MACE-MPA-0 (machine-learned potential) gives BaMg3Ga2 [C2/m] a Voigt–Reuss–Hill shear modulus of 17.80 GPa, a modulus of elasticity (Hill average) of 45.34 GPa, a ν_H of 0.274, a longitudinal sound velocity v_l (polycrystalline) of 3.923 km s⁻¹, a polycrystalline transverse sound velocity of 2.189 km s⁻¹ and an elastic Debye temperature θ_D of 244.8 K.